crystal & symmetry & theory & remark & result \\
\hline
WFe4Ni & F-43m & r2SCAN & - & net magnetization 1.26 T; spin polarization at E_F -31 % \\
Sr7CaMnFe7O24 & R3m & r2SCAN+U & - & principal EFG component V_zz at the Ca site -0.10 ×10²¹ V/m²; asymmetry parameter η of the Ca EFG tensor 0.00; absolute value of eQV_zz/h at the calcium nucleus 0.103 MHz; highest-frequency Ca NQR line 0.022 MHz; principal EFG component V_zz at the Mn site -0.10 ×10²¹ V/m²; asymmetry parameter η of the Mn EFG tensor 0.00 \\
ScAlGe2 & P4/mmm & r2SCAN & - & volume per atom 18 A^3/atom \\
Sr3Zn3Ga2 & Cmcm & r2SCAN & - & incompressibility 35 GPa \\
RbPu4O12 & C2/m & r2SCAN shifted to the HSE06 gap & - & RI at 589 nm (close to the ab-plane normal) 1.96; n_b(589 nm) 1.94; index of refraction at 589 nm along a principal axis tilted 3° from a 2.87 \\
Sr2Cu2Ga & Immm & r2SCAN & - & Cu 3d PDOS per atom integrated over occupied states 9.8; normalized first moment of the occupied Cu 3d projected density of states about E_F -2.98 eV; Ga 4s PDOS per atom integrated over occupied states 1.6; normalized first moment of the occupied Ga 4s projected density of states about E_F -6.20 eV; Ga 4p PDOS per atom integrated over occupied states 3.3; normalized first moment of the occupied Ga 4p projected density of states about E_F -1.94 eV \\
AgScS2 & P-3m1 & r2SCAN + spin-orbit coupling & - & r2SCAN band gap with spin-orbit coupling 1.26 eV \\
Cu2AuZn & P4/mmm & r2SCAN & - & resistivity–mean free path product along the worst axis 8.33 ×10⁻¹⁶ Ω m² \\
BaMgInSn2 & I-4m2 & r2SCAN & - & total DOS at the Fermi energy calculated with SOC 0.37 per eV per atom \\
NbIr3 & Pm-3m & r2SCAN & - & calculated bandgap 0.0 eV \\
Pd6In3Ga & P21/m & r2SCAN & - & average atomic basin volume of palladium from Bader analysis 17.4 Å³; average atomic basin volume of indium from Bader analysis 15.7 Å³; average atomic basin volume of gallium from Bader analysis 12.2 Å³ \\
NbOIBr & C2 & r2SCAN + spin-orbit coupling & - & r2SCAN band gap with spin-orbit coupling 0.92 eV \\
Sr2Pd3Ga4Sn & P-4m2 & r2SCAN & - & mean Bader effective charge Q_B of Sr 1.40 e; mean Bader effective charge Q_B of Pd -0.95 e; mean Bader effective charge Q_B of Ga 0.06 e; mean Bader effective charge Q_B of Sn -0.16 e \\
CuAu8In2 & Immm & r2SCAN & - & resistivity–mean free path product along the worst axis 11.2 ×10⁻¹⁶ Ω m² \\
TlHSeO3 & P-1 & r2SCAN & - & volume per atom 15 A^3/atom \\
CsLiUI6 & P-31c & r2SCAN+U & - & energy above the hull (EAH) 37 meV per atom; mass density 4.12 g/cm³ \\
BaAu2O2 & I41/amd & r2SCAN shifted to the HSE06 gap + spin-orbit coupling & - & zero-frequency electronic refractive index 2.45; electronic dielectric constant 5.99; refractive index at 589 nm 2.66; zero-frequency electronic birefringence Δn(0) 0.005; optical anisotropy Δn (589 nm) 0.033; threshold energy for direct absorption of 1 per micrometer 2.36 eV \\
SrBiIn2O6 & R3 & r2SCAN & - & incompressibility 127 GPa \\
Mn3FeNb8O24 & P2 & r2SCAN+U & - & spacing between the uppermost valence band and the next one of like spin 0.58 eV; absolute energy difference between the majority- and minority-spin VBMs 0.65 eV \\
CuTa2F12 & P-1 & HSE06 & - & calculated bandgap 5.0 eV \\
Li7AmO6 & R3 & r2SCAN & - & energy above the hull (EAH) 24 meV per atom; cohesive energy (E_coh) 4.35 eV/atom; mass density 4.63 g/cm³; formation enthalpy with spin-orbit coupling -2.223 eV/atom \\
KAgS & Pnma & r2SCAN+rVV10 shifted to the HSE06 gap & - & refractive index along the a axis at 589 nm 1.95; n_b(589 nm) 2.27; refractive index n_c at 589 nm 2.06 \\
MnNiAl2 & P4/mmm & r2SCAN & - & ε′(633 nm) 3.6; ε_2 at 633 nm 12 \\
Ti2PdPtSn2 & Pm & r2SCAN shifted to the HSE06 gap & - & calculated absorption onset relative to the band gap 0.60 eV; threshold energy for direct absorption of 10 per micrometer 1.72 eV; α at 589 nm (direct transitions only) 86 per μm; theoretical maximum power conversion efficiency of a 0.5 μm thick solar cell from direct absorption 18.1 % \\
Sr2CaGe2N2 & P21/m & r2SCAN & - & principal EFG component V_zz at the Ca site -3.53 ×10²¹ V/m²; asymmetry parameter η of the Ca EFG tensor 0.93; absolute value of eQV_zz/h at the calcium nucleus 3.48 MHz; highest-frequency Ca NQR line 0.677 MHz \\
LaZrNbN3 & P21/m & r2SCAN & - & stiffness coefficient c44 133 GPa; stiffness coefficient c55 88.3 GPa; stiffness coefficient c66 110 GPa; stiffness coefficient c15 12.5 GPa; stiffness coefficient c25 -15.9 GPa; stiffness coefficient c35 4.7 GPa \\
Ca2Cu3Si & Cm & r2SCAN & - & incompressibility 64 GPa \\
C5H13N3O4S & P-1 & r2SCAN+rVV10 & - & distance between the nearest hydrogen and oxygen atoms 0.98 Å; distance between the nearest hydrogen and nitrogen atoms 1.01 Å; distance between the nearest carbon and hydrogen atoms 1.08 Å; distance between the nearest carbon and oxygen atoms 1.27 Å; distance between the nearest carbon and nitrogen atoms 1.31 Å; distance between the nearest carbon and sulfur atoms 1.75 Å \\
Mg4PtSn & C2/c & r2SCAN & - & incompressibility 39 GPa \\
BaLa3 & R-3m & r2SCAN & - & plasma frequency 2.28 eV; root-mean-square Fermi velocity 2.68 ×10⁵ m/s; product of electrical resistivity ρ and carrier mean free path λ 27.4 ×10⁻¹⁶ Ω m²; minimum plasma frequency 2.19 eV; maximum plasma frequency 2.45 eV; ρλ product along the best axis 24.0 ×10⁻¹⁶ Ω m² \\
Sr2NiPdIn4 & Amm2 & r2SCAN & - & absorption cross section per unit volume of a small sphere in water from 400 to 700 nm 18 μm²/μm³; absorption cross section per unit volume of a small sphere in water from 700 to 1350 nm 6.6 μm²/μm³ \\
MnIr6Al5 & Cmmm & r2SCAN & metallic, and in good metals electrons carry most of the heat & bulk modulus divided by modulus of rigidity 1.85; longitudinal wave velocity 5.55 km s⁻¹; S-wave velocity V_S 3.11 km s⁻¹; average speed of sound 3.46 km s⁻¹; T_Debye 432 K; minimum lattice thermal conductivity 1.2 W/m-K \\